At the HSE06 ΔSCF on r²SCAN+rVV10 geometries level, a surface Al atom (bonded to 3 O, and to C of the adsorbate; 0.7 Å above the adsorbate-free surface's top heavy atom) beside reacted SiHMe3 (split into C2H7Si (on Al and O) and CH3 (on Al)) on clean α-Al$_{2}$O$_{3}$(0001) slab (adsorption density 0.73 nm⁻²) (remark: its lab check passed, but had no case like this; other products may be lower) shows an aluminum 2p3/2 core-electron binding energy shift (ΔCEBE) from the same level in the substrate of -0.65 eV.